Formula	Space group	Case	Method	Remark	Result
hexagonal La2O3	P-3m1	Ge on La's site, charge 0, spin 1/2, about C3v symmetry, nucleus: La with 7 O at 2.34 to 2.78 Å, 6.65 Å from the atom with the most spin	DFT-HSE06	this charge is never the stable one; the isotropic part lacks core polarization	A_iso(¹³⁹La) 5.65 MHz; ¹³⁹La dipolar hyperfine term A_dip (A∥ = A_iso + 2A_dip) 0.13 MHz
the reaction Pt(cyclo[C(CH2)CHCHCHCH])* → Pt* + cyclo[C(CH2)CHCHCHCH]* on Pt(111)	-	-	harmonic transition-state theory on optB88-vdW//rev-vdW-DF2	the same calculation in rev-vdW-DF2 missed its lab check on barriers	log₁₀(k_−1/s⁻¹), reverse step, per site with θ = 1 for each reacting adsorbate, T = 300 °C 8.6
Te on S's site beside a vacancy of S in the same plane in free-standing monolayer 2H-MoS2	-	-	rev-vdW-DF2	not checked against measurements	q = 0 formation energy w.r.t. solid Te and α-S 3.91 eV
unfunctionalized ZrN(100)	-	ordered monolayer of the carboxylic acid C9H18O2 (R-COOH → RCOO* + ½ H2, R = octyl), 2-molecule cell, 3.82 molecules/nm²	rev-vdW-DF2	this kind of calculation missed its lab check; such tilts were far too large	average cant angle of the tails, measured from the surface normal 47.5 deg